Computed values

With r2SCAN+D4, we obtain for NbSeCl (P3̄m1) an average volume per atom of 21.2 Å3/atom.
With r2SCAN+rVV10, we obtain for ScO(OH) (R3m) an average volume per atom of 10.4 Å3/atom.